MACE-MPA-0+D3(BJ) (machine-learned potential) gives AgInSTe in C2 (I212121 order) a V/N of 28.5 A^3/atom.
GW (G₀W₀@PBE) predicts that WMoS₂Te₂ in #156 ((0001) in-plane biaxial strain of +1.5%) has a computed direct band gap of 1.574 eV.